DFT results

Ge diffusion in bulk fcc Ir / RPBE (remark: the same calculation in r2SCAN missed its lab check) / Ge_Ir–V_Ir pair migration barrier 2.06 eV